{"compound": "NbW3S3Se5", "space_group": "P3m1", "system": "N_S center (site 1 of 3), on 1 of 9 sublattice sites", "method": "HSE06+D3(BJ)", "DOS within ~0.4 eV of EF [states/eV per atom]": 0.235}